Computed values

Crystal, Space group, Case, Method, E_f [eV/atom]
K2OsTaO6, P4/mmm, -, DFT (r2SCAN), -2.2
Tc2 U1, "Cmcm, #63", -, DFT (r2SCAN), -0.1
Ac1 S1 Te2, "Cmcm, #63", -, optB86b-vdW, -1.4
Co1 I6, "P-421c, #114", -, r2SCAN+U, -0.1
LiCu3Se3, Pmmn, -, r2SCAN+rVV10, -0.4
TaBi, P4/nmm, -, DFT (PBE), 0.1
Co1 Cs3 O5, "Imma, #74", -, r2SCAN+U, -1.2
O4 Ra2 Th1, "Pbam, #55", -, hybrid DFT (HSE06), -3.1
C2 Ta1 V2, "P63/mmc, #194", no spin, DFT (r2SCAN), -0.5
LiCaAlF6, P6322, -, DFT (r2SCAN), -3.9
MnCuSb6Te2, P-3m1, -, DFT (PBE), 0.0
Al4 K1 Mn1 O9 Rb1, "Cmcm, #63", -, r2SCAN+U, -2.9
B1 Co1 Re1, "P-62m, #189", -, DFT (r2SCAN), -0.2
Fe1 Li1 Ni2 O4, "I-4m2, #119", -, r2SCAN+U, -1.6
Au2 Bi3 Pd1, "Cmcm, #63", -, DFT (r2SCAN), -0.1
scheelite ytterbium arsenate, -, -, DFT (r2SCAN), -2.4
Ti7Sb, Pm-3, -, DFT (PBE), -0.1
Cd2 Hg1 O3, "C2/m, #12", -, DFT (r2SCAN), -1.0
Cd2 La1, "P6/mmm, #191", -, DFT (PBE), -0.4
Be4 Bi1 N4 Na1, "I422, #97", -, DFT (r2SCAN), -0.6
Sn1 Ti5, "P-62m, #189", -, DFT (r2SCAN), -0.2
Ca1 La1 Mn1 O4, "Aem2, #39", -, r2SCAN+U+rVV10, -3.0
lead-zinc melilite (Pb2ZnSi2O7), -, -, DFT (r2SCAN), -2.3
Br1 Cl1 Yb1, "Pnma, #62", -, r2SCAN+rVV10, -2.4